formula; symmetry; method; result
rhombohedral YSc3Pd8Sn4; R-3m; r²SCAN; "width of hyperbolic range 0.00 eV; mean interband ε2 from 800 to 2500 nm 28"
hexagonal KPt5; P6/mmm; r²SCAN; "mean Bader charge (K) 0.76 e; mean Bader charge (Pt) -0.15 e"
tetragonal CsAs4F13; I-4; HSE; calculated band gap 6.86 eV
cristobalite-He II (HeSiO2); -; r²SCAN; volume 12.4 Å³ per atom